Computed values

Within SevenNet-0 (machine-learned potential), Ca3ZnF8 (Pm-3m) (remark: doubtful: the cell and its end members may not have kept one structure) is found to have a ΔH_mix relative to CaF2 (Fm-3m) and ZnF2 (Fm-3m) of 18.89 meV/atom.
Within rSCAN, CaZnF4 (P4/mmm) (remark: doubtful: it includes the strain energy of another functional's geometry) is found to have a ΔH_mix relative to CaF2 (Fm-3m) and ZnF2 (Fm-3m) of 42.01 meV/atom.